Crystal, Symmetry, Case, Functional, Remark, Highest zone-center phonon frequency [cm⁻¹]
Li₂GeTe₃, Imm2, -, PET-OMat-S (machine-learned potential), without LO-TO splitting, 323
ordered Hf₀.₅Ti₀.₅Te₂, P2/m, at 1.5 GPa, HSE06+D3(BJ), without LO-TO splitting, 284
InZn₂Ca, P4/mmm, -, DFT (PBEsol), without LO-TO splitting, 214
CV₂, P-3m1, +5.4% shear strain between [0001] and [1-100], HSE06 hybrid DFT, without LO-TO splitting, 718
ordered Ga₀.₇₅Al₀.₂₅N, R3m, -0.8% uniaxial strain along [11-20], PET-OMat-S (machine-learned potential), without LO-TO splitting, 755
cubic rubidium hexabromotellurate(IV), -, -, DFT (PBEsol), without LO-TO splitting, 198
stannous telluride (SnTe), R-3m, on the lattice of PtTe, r²SCAN+rVV10, without LO-TO splitting, 202
Al2SeS, P3m1, on the lattice of Ga2SeS, rVV10, without LO-TO splitting, 454